Simulation summary

crystal; symmetry; system; functional; remark; result
HfTi3N4; Pmmm; neutral Hf vacancy, 32-atom cell, from the pure elements; PBE; doubtful: it includes the strain energy of another functional's geometry; formation energy 3.33 eV
(010)-oriented monoclinic ordered In0.25Ga0.25Al0.5Sb surface; Cm, #8; 11.0 Å film; LDA; -; electron affinity 4.26 eV
(0001)-oriented hexagonal NbSi2 surface; -; 4.4 Å film; PET-OMAD-S (machine-learned potential); doubtful; surface energy 2.11 J/m²
(100)-oriented monoclinic As2Nb surface; C2/m, #12; 16.3 Å film; PBEsol; -; work function 4.71 eV
(11-20)-oriented rhombohedral C2SiZr surface; R3m, #160; 6.6 Å film; r2SCAN; -; electron affinity 2.69 eV
Y2Sc2AlN5; R3m; -; PET-OMat-S (machine-learned potential); -; elastic constant C44 113.9 GPa
TlGaTe2; I4/mcm; (101) surface, 7.9 Å film; PBEsol; -; ionization potential 4.75 eV
orthorhombic BiO4Sb; Cmmm, #65; -; AM05; -; "calculated widest gap near the Fermi level 0.885 eV; calculated gap between filled and empty levels 0.885 eV"
monoclinic Ge2IrPt3Si2; Pm, #6; As substituting for Ge (next to 2 Ge, 1 Ir and 5 Pt), 25% As; r2SCAN; -; density of states within about 0.4 eV of the Fermi level 0.280 states/eV per atom
orthorhombic Al2As3Ga; Imm2, #44; -; PBE; -; "lattice constant a 4.068 Å; lattice constant b 12.19 Å; lattice constant c 5.740 Å; density 4.066 g/cm³; mean distance to the nearest neighbour 2.485 Å; shortest distance between two atoms 2.482 Å"
orthorhombic CoFe3; Pmma, #51; -; PBEsol; -; "density of states within about 0.2 eV of the Fermi level 0.646 states/eV per atom; spin polarisation near the Fermi level 7.67 %; largest spin moment on one atom 2.618 μB"
W3VS8; Pmm2; neutral S vacancy (site 4 of 4), 24-atom cell, from the pure elements; PBE+D3(BJ); -; formation energy 3.51 eV